DFT results

Crystal & Symmetry & Method & Result \\
\hline
magnesium bromate & Fdd2 & r2SCAN & ΔE$_{f}$ -0.45 eV/atom \\
K3FeTe2O9 & P63/mmc & HSE06 & net magnetization 0.00 μB/atom \\
K2CSe3 & C2/c & r2SCAN & net magnetization 0.00 μB/atom \\
TbZnSn & P6$_{3}$mc & r2SCAN & volume per atom 23.3 Å³/atom \\